DFT results

Task: estimate the r2SCAN meta-GGA result for CuTeF₆ in C2/c, No. 15.
Answer: modulus of the Cu atomic spin moment with SO coupling 0.73 μB

Q: What does r2SCAN+U give for Ni₃CdFr₄F₁₂ in R3̄m, No. 166?
A: The modulus of the Ni atomic spin moment with SO coupling is 1.74 μB.

Task: estimate the r2SCAN meta-GGA result for Co₄Yb₅Si₁₄ in P2₁/c, No. 14.
Answer: modulus of the Yb atomic spin moment with SO coupling 0.18 μB and net spin magnetic moment including spin–orbit interaction 0.17 μB per formula unit

Q: What does r2SCAN+rVV10 give for NpKGeBr₆ in P3̄1c, No. 163?
A: The modulus of the Np atomic spin moment with SO coupling is 3.62 μB and the net spin magnetic moment including spin–orbit interaction is 3.88 μB per formula unit.

Task: estimate the r2SCAN+rVV10 result for ReRb₂Br₂Cl₄ in I4/mmm, No. 139.
Answer: modulus of the Re atomic spin moment with SO coupling 1.78 μB

Task: estimate the r2SCAN+U result for WZrO₄ in I4₁/amd, No. 141.
Answer: modulus of the W atomic spin moment with SO coupling 1.11 μB and net spin magnetic moment including spin–orbit interaction 1.98 μB per formula unit

Q: What does r2SCAN meta-GGA give for BiEuSrRaO₆ in P1̄, No. 2?
A: The modulus of the Eu atomic spin moment with SO coupling is 5.88 μB and the net spin magnetic moment including spin–orbit interaction is 5.97 μB per formula unit.

Task: estimate the r2SCAN+rVV10 result for RuRaCl₆ in C2/c, No. 15.
Answer: modulus of the Ru atomic spin moment with SO coupling 1.29 μB